DFT results

monoclinic Sc6BiSb5 (C2/m) by r²SCAN+rVV10 => first-neighbor distance r(Sc–Sb) 2.91 Å, first-neighbor distance r(Sc–Bi) 2.97 Å
monoclinic Tl3YSb2Te6 (C2/m) by r²SCAN+rVV10 => first-neighbor distance r(Sb–Te) 3.07 Å, first-neighbor distance r(Y–Te) 3.08 Å, first-neighbor distance r(Tl–Te) 3.40 Å